DFT results

## Y₃UBi₄ [Pm-3m, no. 221]
DFT-LDA results
VRH Poisson's ratio: 0.279
longitudinal wave velocity of the polycrystalline aggregate: 3.465 km s⁻¹
polycrystalline transverse sound velocity: 1.919 km s⁻¹
θD from the mean sound velocity: 206.0 K

## Y3PbC [Pm-3m]
r2SCAN meta-GGA results
VRH Poisson's ratio: 0.194
longitudinal wave velocity of the polycrystalline aggregate: 4.973 km s⁻¹
polycrystalline transverse sound velocity: 3.065 km s⁻¹
θD from the mean sound velocity: 350.8 K

## Mn2VCo6Ge3 [Immm]
r2SCAN meta-GGA results
VRH Poisson's ratio: 0.286
longitudinal wave velocity of the polycrystalline aggregate: 6.279 km s⁻¹
polycrystalline transverse sound velocity: 3.439 km s⁻¹
θD from the mean sound velocity: 503.7 K

## HfVZrCrN₄ [Pmm2, no. 25]
DFT (PBEsol) results
VRH Poisson's ratio: 0.252
longitudinal wave velocity of the polycrystalline aggregate: 7.308 km s⁻¹
polycrystalline transverse sound velocity: 4.207 km s⁻¹
θD from the mean sound velocity: 642.1 K